Computed values

When carbon on the oxygen site with added hydrogen near the interface of a-SiO$_{2}$ on a-InGaZnO$_{4}$ (2.5 angstroms inside the InGaZnO$_{4}$ (amorphous) from interface 2) is calculated with r2SCAN (remark: one site in one model; one charge is only metastable; the glass itself may hold the carrier; the passivant doesn't stay bonded at the defect; includes a wider rearrangement of the stack; an unsure charge correction; its depth differs with its charge; the same calculation in HSE06 missed its lab check), the (+5/-1) charge transition level above the a-InGaZnO$_{4}$ VBM is 1.59 eV. When cleavage through a sheet of Al on Cu sites in the (111) plane of Cu (Fm-3m) (1 Al per primitive in-plane unit cell (planar density 18.09 × 10¹⁴ cm⁻²), electrically neutral cell, fracture plane between layers originally 2.06 Å apart) is calculated with PBEsol on rescaled r²SCAN geometries (remark: not checked against measurements), the Griffith work of fracture after relaxation (both fracture surfaces together) is 2.66 J m-2. When a free-standing 1.11 nm thick (001) film of NiSi (Pnma) (atomic layers: 16, termination: Si on Ni (both surfaces), as-cut outer layer spacing: 0.59 Å, adsorbate: H (ordered, top surface), coverage: 5.9 atoms/nm²) is calculated with RPBE on rescaled r²SCAN geometries (remark: not checked against measurements), the E$_{ads}$ per H atom (vs. ½ H$_{2}$, negative = exothermic, ZPE excluded) is -0.37 eV. We ran ωB97M-V//ωB97X-D3(BJ) on the gas-phase dissociation TeMePh⁺ → TePh + CH3⁺ (remark: not checked against measurements) and found that its energy change on dissociation at 0 K is 4.41 eV. When the etch step (*O)3Si(NH2) + HF(g) → (*O)3SiF + NH3(g) (HF replacing NH2, with a neighbouring group of the surface as the proton's relay) on α-cristobalite SiO$_{2}$(101) with 4.9 NH$_{2}$ per 100 Å² (lateral cell size: 1.63 nm²) is calculated with r²SCAN+rVV10 (remark: this method missed its lab check on barriers; the surface is metastable, as it has a lower form), the E$_{act}$ (adsorbed reactants → TS) is 1.08 eV, the transition state energy E$_{TS}$ referenced to the free reactants is 0.38 eV and the reverse barrier from the adsorbed products is 1.53 eV. We ran HSE06 on r²SCAN geometries on an O atom (neighbours Ga at 1.85 Å (which has 4 O), Zn at 1.94 Å (4 O), In at 2.13 Å (3 O); 2.68 Å from the defect) at an O vacancy holding one H (charge -1; as H on metal; the missing O was bonded to 1 In and 2 Zn; nearest metals Zn at 1.6 Å, Zn at 1.8 Å, In at 1.8 Å, Zn at 2.8 Å and In at 2.9 Å) in amorphous In-Ga-Zn oxide (In:Ga:Zn = 1:1:4) (remark: such values missed their lab check; a learned potential made the glass; metals trap two of the electrons, and in HSE06 such forms are almost never as stable as charge +1) and found that its nuclear quadrupole coupling constant C_Q of ¹⁷O is 4.90 MHz and its η (EFG) is 0.84. We ran r2SCAN on the Fe impurity at the Mo(110)/bcc-Ta(110) coincidence-site-lattice interface (0.63 nm² of interface per solute atom, supercell with 9:8 surface cells, rotation angle 19.5°, in-plane strains in Ta of 1.1% and 1.1%) (remark: not checked against measurements; an idealized interface, with no sites tried inside the Ta; an atom of the conductor has entered the other material) and found that its surface segregation energy of the solute at the Ta fracture surface relative to a substitutional site in bulk Mo (negative = favorable) is -1.16 eV. When SiH$_{2}$I$_{2}$ + (CH$_{3}$)$_{3}$CNH$_{2}$ → SiH$_{2}$INHC(CH$_{3}$)$_{3}$ + HI (gas-phase protonolysis) is calculated with ωB97X-D3(BJ), the Si-N distance (new bond, first product) is 1.70 angstrom, the first-product Mayer bond order for the newly created Si–N bond is 1.23, the first product's Hirshfeld charge on silicon is 0.32 e, the interatomic distance R(H-I) of the newly created bond in the second product is 1.61 angstrom and the Mayer bond order of the new H-I bond in the second product is 0.99. We ran LC-ωPBE-D3(BJ)/SMD//B3LYP-D4 with no outer waters on the aqueous equilibrium [B(C2H4NO2)(OH)2] + C2H5NO2 ⇌ [B(C2H4NO2)(C2H5NO2)(OH)2] (ligand, in any protonation state: glycinate) (remark: not checked against measurements, and ωB97M-V/SMD's mean absolute error on binding constants is 9.3 log units) and found that its decadic logarithm of K$_{eq}$ at 25 °C is -6.0. We ran DD-PBE0 on HSE06 geometries on gallium-site titanium paired with gallium-site lithium in β-Ga$_{2}$O$_{3}$ (charge 0, spin 1/2, on the Ga site with 4 O at a mean 1.84 Å and the Ga site with 6 O at a mean 2.00 Å, about C1 symmetry, nucleus: Li with 4 O at 1.84 to 1.95 Å, part of the defect, 1.95 Å from the atom with the most spin) and found that its isotropic hyperfine constant a(⁷Li) is -2.87 MHz, its ⁷Li dipolar hyperfine coupling T (A∥ = a$_{iso}$ + 2T) is 2.87 MHz, its ⁷Li quadrupole coupling constant (QCC) is -0.16 MHz and its Voronoi spin population of the atom is -0.003 electrons. We ran ωB97M-V with measured sublimation enthalpies and rev-vdW-DF2's formation energy of the solid on the reaction 2 Ni(CH2CHCH2)2(g) + 3 SiH2Cl2(g) → Ni2Si(s) + 2 SiHCl3(g) + 4 CH3CHCH2(g) (remark: this method missed its lab check) and found that its Δ$_{r}$H(298 K) is -6.47 eV. When an O atom (bonded to 1 In, 1 Ga and 2 Zn; 3.37 Å from the defect) at an O vacancy (charge +2; the missing O was bonded to 1 In, 1 Ga and 1 Zn; nearest metals Zn at 2.3 Å, In at 2.4 Å, Ga at 2.6 Å, In at 3.0 Å and In at 3.2 Å) in amorphous In-Ga-Zn-O (In:Ga:Zn = 2:3:1) is calculated with r2SCAN (remark: such values missed their lab check; a learned potential made the glass; includes a lasting rearrangement of the glass; the sign means little, as η is near 1), the nuclear quadrupole coupling constant C_Q of ¹⁷O is -3.14 MHz and the η (EFG) is 0.99. We ran LAK on r²SCAN geometries on an O atom (bonded to 2 Ga and 1 Zn; 2.61 Å from the defect) at interstitial H (charge -1; as H on metal; nearest metals Ga at 1.5 Å, Ga at 2.4 Å, Ga at 2.6 Å, Ga at 3.0 Å and Ga at 3.1 Å) in amorphous Ga-Zn oxide (Ga:Zn = 5:1) (remark: such values missed their lab check; a learned potential made the glass; usually not the lowest form at this charge) and found that its nuclear quadrupole coupling constant C_Q of ¹⁷O is 4.89 MHz. We ran r2SCAN on an O atom (bonded to 3 In and 1 Zn; 2.53 Å from the defect) at interstitial H (charge -1; as H on metal; nearest metals In at 1.9 Å, In at 2.0 Å, Zn at 2.7 Å, In at 2.9 Å and In at 3.5 Å) in amorphous indium zinc oxide with an atomic In:Zn ratio of 5:1 (remark: not checked against measurements; a learned potential made the glass; usually not the lowest form at this charge; includes a lasting rearrangement of the glass; without the cell's charged background, about 0.2 eV higher per unit of positive charge; with the core hole its sign may differ) and found that its initial-state chemical shift of the O 1s binding energy from its mean in the defect-free film is -0.61 eV and its initial-state O 1s core-level binding energy shift relative to the same atom in the defect-free structure is -0.42 eV. We ran ωB97M-V/SMD//B3LYP-D4 on the aqueous cleavage of the Ge-Ge bond of Ge(OH)2-Ge on an edge of a ten-atom cage cut from germanium and capped with H, as on a (100) face (a cluster model of germanium) by water (3 additional explicit water molecules, pure water, direct pathway without an adduct) (remark: this method missed its lab check; the change with temperature is unreliable; rough, as its top isn't a saddle; ωB97M-V's barriers for Ge and SiGe are far above those from measured etch rates) and found that its ΔG‡ at 80 °C (maximum rise in G from the reactants or any prior minimum) is 139.2 kJ/mol, its log10 k (Eyring, per bond, k in s⁻¹, 80 °C, pure water) is -7.7, its ΔG‡ at 160 °C (maximum rise in G from the reactants or any prior minimum) is 153.3 kJ/mol and its log10 k (Eyring, per bond, k in s⁻¹, 160 °C, pure water) is -5.5. When Mo(C$_{6}$H$_{6}$)$_{2}$_ads → Mo(C$_{6}$H$_{6}$)_ads + C$_{6}$H$_{6}$_ads on Mo$_{2}$N(001) (β phase, Mo/N surface termination) is calculated with rev-vdW-DF2 (remark: this method missed its lab check; the path may rise further; a lower path, on which other bonds change too, may exist; only an estimate, as no saddle converged), the transition-state energy referenced to the vapor-phase reactant is -0.43 eV.